Calculated properties

## Ge6MoNb2 (C222, #21)
OFR2 results
electronic DOS in a window of about ±0.2 eV centered on the Fermi energy: 0.333 states/eV per atom

## CMoN2Nb3 (Immm, #71)
r²SCAN results
formation energy per atom: -0.9 eV atom⁻¹

## Sn2Ta5V (P-4m2, #115), In-for-Sn substitution, 1 in 8
MS1 results
remark: doubtful: it includes the strain energy of another functional's geometry
substitution energy E_sub: 0.8 eV

## CrMn2Si (Fm-3m, #225), (110) surface plane, 7.8 Å film
r²SCAN results
remark: doubtful
E_vac − E_F: 4.8 eV